Crystal; System; Method; Remark; Activation energy for reaction out of the adsorbed state from the Arrhenius equation at 250 °C [eV]; log10(k/s⁻¹) from the adsorbed state at 250 °C; log10 of the reverse rate constant in s⁻¹ at 250 °C; log10 of the reaction probability per surface collision at 250 °C
methylated amorphous SiO2 (a model of SiOCH), with 2.8 Si-CH3 and 1.4 OH per nm²; "reaction O-H* + Ru(EtCp)(dmpd) → O-Ru(EtCp)* + Hdmpd (Ru(EtCp)(dmpd) = (2,4-dimethylpentadienyl)(ethylcyclopentadienyl)ruthenium) at a full inhibitor layer of bis(dimethylamino)dimethylsilane (bound by SiMe2(NMe2)2 + H* → SiC4H12N* + C2H7N; 0.7 per nm²), 1.45 nm² cell, gas at 10 Pa"; transition-state theory on optB88-vdW//r2SCAN+rVV10; "not checked against measurements; from a constrained structure, not a true saddle; one patch of a glass that a learned potential made; the slab may have a lower form; the top may be a constrained point on the way into the layer; with estimated vibrations"; 1.70; -2.7; 4.7; -14.5